Calculations on In2GaAs3 in C2/m (+2% biaxial strain in the (001) plane) with PBEsol yield a volume of 22.4 Å³ per atom.
Calculations on HfCrAl6 in P4/mmm (spins 120° spiral) with r2SCAN yield a computed band gap of 0.00 eV.
With mBEEF, we obtain for PdAuSb2 in P-3m1 (at 1 GPa) a volume of 21.3 Å³ per atom.
Calculations on K2AuCuSe2 in C2/m with SG4 yield a volume of 31.3 Å³ per atom.